Simulation summary

r²SCAN gives C_Si in α-quartz SiO2 an ε(+/0) − Ev of 0.06 eV.
HSE predicts that Pt_W in 2H-WSe2 has an ε(+/0) − Ev of 0.22 eV, an Ec − ε(+/0) of 1.31 eV, an ε(0/−) − Ev of 0.83 eV, an Ec − ε(0/−) of 0.69 eV, an ε(−/2−) − Ev of 1.50 eV and an Ec − ε(−/2−) of 0.02 eV.
r2SCAN with HSE06 band edges predicts that O_i in ordered inverse spinel Mg2TiO4 (remark: further charges may be stable) has an ε(+/0) − Ev of 1.35 eV, an Ec − ε(+/0) of 3.88 eV, an ε(0/2−) − Ev of 3.58 eV and an Ec − ε(0/2−) of 1.66 eV.
r2SCAN+rVV10 with HSE06 band edges gives C_P in K2Mg2AsP (P4mm) an ε(0/−) − Ev of 1.20 eV and an Ec − ε(0/−) of 1.07 eV.